Calculated properties

Compound, Symmetry, Case, Method, Result
YTaN₂, #156, "P3m1 chemical order, 25% hetero-pairs", GGA-PBEsol, density of states within about 0.4 eV of the Fermi energy 0.262 states/eV per atom; energy relative to the P63/mmc ordering 195.4 meV/atom
MgTi2O4, Fd-3m, "+2.4% uniaxial strain along [111], other dimensions held", GFN1-xTB (tight binding), density of states within about 0.4 eV of the Fermi energy 1.149 states/eV per atom; strain energy per atom 3.451 meV/atom; uniaxial stress (tension positive) 4.643 GPa